Calculated properties

| Compound | Symmetry | Theory | Mean electron effective mass [m_e] |
|---|---|---|---|
| SrSnBr4 | P4/nmm | LDA | 0.53 |